Calculated properties

When copper at an interstitial site (Cu_i) in MgIn2GeN4 (I-42m) is calculated with DFT-r2SCAN, the volume change on inserting one Cu atom is 15.5 Å^3 and the Δμ_tot of the cell upon incorporation of a single Cu atom is 0.00 Bohr magnetons. We ran DFT-r2SCAN on the (301) surface plane of Lu2Cu2Sn (P4/mbm) and found that its work function Φ is 3.55 eV. When AgCu2SbTe4 (I-42m) is calculated with r2SCAN+rVV10, the density is 6.20 g/cm³, the energy above the convex hull of competing phases is 43 meV per atom, the cohesive energy per atom is 3.08 eV/atom and the electronic density of states at the Fermi level N(E_F) is 0.12 per eV per atom. We ran DFT-r2SCAN on ilmenite-type zinc metasilicate and found that its shear modulus G is 77 GPa and its Young's modulus is 206 GPa. When the (112) surface of Ga2SiTe (P-4m2) (against: water) is calculated with band alignment in G0W0 (on r2SCAN's bands), the IP (G0W0) is 5.55 eV, the electron affinity from one-shot GW is 4.62 eV, the conduction-band margin for H₂ generation at pH 7 from one-shot GW is -0.60 eV, the O₂/H₂O redox energy at pH 7 relative to the G0W0 quasiparticle VBM is 0.30 eV and the min(HER margin, OER margin) at pH = 7 (G0W0, lowest-energy facet) is -0.60 eV. We ran DFT-HSE06 on Cd3BeTe4 (I-42m) and found that its volume per atom is 31.6 Å^3/atom. When ScTi4N4 (I4/m) is calculated with DFT-r2SCAN, the volume per atom is 10.9 Å^3/atom. We ran DFT-r2SCAN on TaIrZn (Cmcm) and found that its total magnetic moment per atom is 0.00 μ_B/atom. We ran DFT-r2SCAN on Ba2Co3O8 (R-3m) (remark: with most of the surface rearranged) and found that its elongation of the equilibrium morphology is 1.39, its Wulff shape flatness is 1, its average surface energy of the equilibrium crystal shape is 0.442 J m⁻² and its 5 nm particle formation energy is -1.605 eV/atom. When HgSn3SbP (P21/m) is calculated with r2SCAN+rVV10, the total magnetic moment per atom is 0.00 μ_B/atom. When BaLu2O4 (Cmcm) is calculated with DFT-r2SCAN, the total magnetic moment per atom is 0.00 μ_B/atom. When AgGe3Te4 (Pm) is calculated with r2SCAN+rVV10, the volume per atom is 25.7 Å^3/atom.